rhombohedral InVO2 (space group R-3m) by rMS-RPBEl (remark: doubtful: the cells may be in different spin or electronic states, so their differences needn't come from the stated change) -> formation energy -1.7 eV/atom
LuScGe2O7 (space group C2) by r2SCAN+rVV10 -> formation energy -2.8 eV/atom
monoclinic Cd4S3Se (space group Cm) by r2SCAN+rVV10 -> formation energy -0.8 eV/atom
rhombohedral IrNaS2 (space group R3m) by r²SCAN -> formation energy -0.8 eV/atom
rhombohedral Sr2CaBr6 (space group R-3m) by rVV10 -> formation energy -2.4 eV/atom
Rb2CuBi (space group Cmcm) by PBEsol -> formation energy -0.2 eV/atom
tetragonal ZnLuCa (space group I4mm) by rMS-RPBEl -> formation energy -0.1 eV/atom
orthorhombic V2TaHfC4 (space group Cmmm) by r²SCAN -> formation energy -0.7 eV/atom
rhombohedral GaZr2C (space group R3m) by HSE06 -> formation energy -0.8 eV/atom
rhombohedral SrB2SiO6 (space group R-3) by r²SCAN -> formation energy -2.9 eV/atom
orthorhombic Ti2ZrO (space group Cmmm) by LAK -> formation energy -1.5 eV/atom
RbCd2BO3BrCl (space group R3) by PBEsol -> formation energy -1.7 eV/atom